1. amorphous HfO2 with 6.7 OH per nm², then modified (OH replaced by Br: 0.8 per nm²), recoil ejection of HfBr from the surface, kick along the outward normal to the group HfBr as a whole, which has 6 Hf-O bonds to the surface and whose Hf lies 2.37 Å below the highest atom, 1.19 nm² cell at 0 K: r2SCAN molecular dynamics (remark: not checked against measurements; a learned potential made the glass) estimated residual outward kinetic energy of HfBr(OH)₄ after escape, for a recoil energy of 15.88 eV 0.69 eV, estimated residual outward kinetic energy of HfBr(OH)₄ after escape, for a recoil energy of 17.77 eV 3.18 eV, estimated residual outward kinetic energy of HfBr(OH)₄ after escape, for a recoil energy of 29.61 eV 13.58 eV